hydroxylated monoclinic HfO2(-111) surface (2.3 terminal OH/nm², 2.3 bridging OH/nm²), surface Hf atom (bonded to 6 O, and to Cl of the adsorbate; 1.9 Å below the adsorbate-free surface's top heavy atom; one of 2 alike) beside intact adsorbed BCl3, adsorbed at a surface density of 0.76 × 10¹⁴ per cm²
functional: r²SCAN+rVV10
remark: a bond of the surface opens
distance from Hf to its nearest bonded O neighbour: 2.01 Å
distance from Hf to its farthest bonded O neighbor: 2.27 Å
Hf–Cl(ads) bond length: 3.06 Å